DFT results

Formula	Symmetry	Functional	Shear modulus [GPa]	Young's modulus [GPa]	measured
Al₂Si₂O₅(OH)₄	Cc, No. 9	r2SCAN+rVV10	26	68	Al2Si2O5(OH)4 (kaolinite, P1): shear modulus 19.7 GPa, Young's modulus 51.97 GPa
Y₄Co₅Ru	C2, No. 5	r2SCAN	23	64	-
ScTiO3	R-3	r2SCAN	81	214	-
Co2Rh	Pnma	PBEsol	102	269	-
K₃AlSb₂	Ibam, No. 72	r2SCAN+rVV10	9	23	-
NbCr₂C₂	P3̄m1, No. 164	r2SCAN	86	221	-
Ca3Fe2(SeO3)6	R-3c	r2SCAN+U	31	78	-
Cs₄(CN)I₃	Cm, No. 8	r2SCAN	6	16	-
Ti₄CoC₄	P4/nmm, No. 129	PBEsol	164	404	-
Ta₂₄Os₅Au₃	P4/mmm, No. 123	r2SCAN	87	234	-
InAl₃Bi₄	P4̄3m, No. 215	r2SCAN+rVV10	23	59	-
HfMnSiH	P4/nmm, No. 129	r2SCAN	101	252	-